Task: estimate the PET-OMat-S (machine-learned potential) result for AuYTe2 in R-3m.
Answer: ΔHf -0.8 eV per atom

Q: What does r²SCAN+rVV10 give for SnIn2STe2 in P3m1 (remark: doubtful: it includes the strain energy of another functional's geometry)?
A: The ΔHf is -0.4 eV per atom.